[GGA-PBEsol] H₂FeO₂, 2D sheet, -0.5% biaxial strain in its plane: E_vac − E_F = 1.6 eV
[GGA-PBEsol] VMoSeTe₃, 2D sheet (remark: doubtful): E_vac − E_F = 5.1 eV
[r²SCAN] C, 2D sheet (remark: doubtful): E_vac − E_F = 4.3 eV
[GGA-PBEsol] CuF₂, 2D sheet, on the lattice of AgF2 (remark: doubtful): E_vac − E_F = 7.1 eV
[PW91] HfBiCl, 2D sheet, +1% biaxial strain in its plane (remark: doubtful): E_vac − E_F = 3.9 eV
[PW91] ZrSnSe₄, 2D sheet, on the lattice of ZrSnS4: E_vac − E_F = 5.7 eV
[GGA-PBEsol] VSnSe₄, 2D sheet, -1% uniaxial strain in its plane, at right angles to a shortest lattice vector: E_vac − E_F = 5.4 eV
[GGA-PBEsol] MoNbTe4, sheet, on the lattice of MoReTe4: E_vac − E_F = 4.8 eV
[GGA-PBE] HfZrSe2Te2, sheet (remark: doubtful): E_vac − E_F = 4.8 eV
[GGA-PBEsol] TiSe2, sheet, +2% biaxial strain in its plane: E_vac − E_F = 5.4 eV
[LDA] HfZrBi₂Br₂, 2D sheet, +1.5% biaxial strain in its plane: E_vac − E_F = 4.5 eV
[GGA-PBEsol] LuNbSe4, sheet, -0.75% uniaxial strain in its plane, at right angles to a shortest lattice vector: E_vac − E_F = 5.6 eV